DFT results

K2Sr2AsP [P-4m2] was studied in r2SCAN, where its lowest optical phonon at the zone centre (negative if imaginary) equals 72.28 cm⁻¹, its mean electronic relative permittivity equals 5.143 and its long-wavelength refractive index (mean over directions) equals 2.268. Within SevenNet-l3i5 (machine-learned potential), Al3 Co1 Ti2 [R-3m] (pressure: 8 GPa) (remark: without LO-TO splitting) is found to have a top optical phonon of 632 cm⁻¹.